First-principles data

tetragonal W2AlB2 (space group P4/mbm), (2 1 0) facet by DFT-r2SCAN → workfunction 4.5 eV
BaAl4O7 (space group C2/c) by DFT-r2SCAN → ε_∞ 2.72, lowest optical phonon frequency 71 cm-1, highest zone-centre vibrational frequency including the LO shift 1019 cm-1, Pekar factor 1/ε_∞ − 1/ε_0 0.233
zinc-blende InAs (space group F-43m) by DFT-r2SCAN → net magnetic moment μ 0.0 μB/atom
rhombohedral Hf3CS3 (space group R3m) by DFT-r2SCAN → ρ 8.47 g/cc, energy above the lowest-energy combination of other phases 184 meV/atom, cohesive energy 6.55 eV per atom, total DOS at the Fermi energy 0.42 per eV per atom
monoclinic ordered Mg0.6Hg0.4Se (space group C2), (2 2 -3) facet by DFT-r2SCAN → surface energy γ 0.4 J m-2
monoclinic ZrTa2N4 (space group C2/m) by DFT-r2SCAN → volume 12 Å^3/atom
tetragonal ZnF2 by DFT-r2SCAN → heat of formation -2.6 eV per atom; vs lab value: formation enthalpy -764.4 kJ/mol (298 K, fluorine bomb calorimetry)
orthorhombic SiS (space group Cmc21), (0 1 0) facet by r2SCAN+rVV10 → surface energy γ 0.1 J m-2